## InMg2Pt (P6_3/mmc, #194)
r²SCAN results
theoretical energy gap: 0.00 eV

## CH6MnN10 (P2_1/c, #14)
r2SCAN+rVV10 results
theoretical energy gap: 2.76 eV

## NaBiGeS3 (P21/m)
r2SCAN+rVV10 results
theoretical energy gap: 1.23 eV

## Am3N4Y (Cmmm, #65)
r²SCAN results
theoretical energy gap: 0.00 eV

## Cu3TaTeS3 (R3m)
HSE06 results
theoretical energy gap: 2.43 eV

## KRhS3V (P2_1/m, #11)
HSE06 results
theoretical energy gap: 1.03 eV

## Fr2AgCmCl6 (Fm-3m, #225)
HSE06 results
theoretical energy gap: 4.67 eV

## CaGe2O10SrTi2 (P2_1, #4)
HSE06 results
theoretical energy gap: 4.53 eV

## IrSi3Y3 (C2/m, #12)
HSE06 results
theoretical energy gap: 0.00 eV

## Cl8Fe2KRb (C2/m, #12)
HSE06 results
theoretical energy gap: 3.66 eV

## Tl3Ce2NpSe6 (C2/m)
r2SCAN+rVV10 results
theoretical energy gap: 0.88 eV

## Ag2GeSiTe4 (Fmm2)
HSE06 results
theoretical energy gap: 0.51 eV